| compound | case | functional | Ru–O bond length in the adsorbate [Å] |
|---|---|---|---|
| RuO(chd) adsorbed on Ru(0001) | chd: 1,3-cyclohexadiene | rev-vdW-DF2 | 1.83 |